Calculated properties

With optB88-vdW, we obtain for a 2D form of monoclinic MoPtS3Se (#6) (2L) (remark: doubtful) an electron affinity of 5.57 eV. Calculations on a (010)-oriented surface of rhombohedral SnGeSeTe (#160) (8.4 Å thick film) with PW91 yield an electron affinity of 4.13 eV. Calculations on a (110)-oriented surface of B2 CsH (8.2 Å thick film) with DFT-PBEsol yield an electron affinity of 0.72 eV. With DFT-PBEsol, we obtain for a (0001)-oriented surface of hexagonal La2O3 (#164) (6.0 Å thick film) an electron affinity of 1.72 eV. Experiment gives La2O3 (P-3m1) an electron affinity of 1.9 eV. Calculations on a slab model of the (111) surface of CaCl2 (calcium chloride) (thickness ≈ 8 Å, I substituted for the outermost Cl) with DFT-PBE yield an electron affinity of 2.96 eV. Calculations on the (001) surface of rutile HfO2 (P42/mnm) (9.6 Å film) with rVV10 yield an electron affinity of 2.46 eV. In the lab, HfO2 (phase not stated) shows an electron affinity of 2.7 eV. Calculations on the (11-20) surface of SnSiC2 (P3m1) (8.4 Å film) with PBE+D3(BJ) yield an electron affinity of 4.33 eV. Calculations on a (11-20)-oriented surface of rhombohedral AlBAsSb (#160) (3.9 Å thick film) with DFT-HSE06 yield an electron affinity of 3.75 eV. With HSE06@PBE, we obtain for a (010)-oriented surface of monoclinic Mg2Be4P3N (#8) (7.0 Å thick film) an electron affinity of 3.11 eV. With HSE06@PBE, we obtain for a (11-20)-oriented surface of 2H-GaP (11.5 Å thick film) an electron affinity of 3.64 eV. Experimentally, GaP (cubic, F-43m) has an electron affinity of 4 eV. With PBE+D3, we obtain for the (10-10) surface of wurtzite AlN (P63mc) (13.5 Å film) an electron affinity of 2.86 eV. When AlN (wurtzite, P63mc) is measured, the electron affinity is 1.9 eV (298 K). Calculations on the (10-10) surface of wurtzite CdTe (P63mc) (8.1 Å film) with AM05 yield an electron affinity of 3.83 eV. As measured, CdTe (cubic, F-43m) has an electron affinity of 4.28 eV.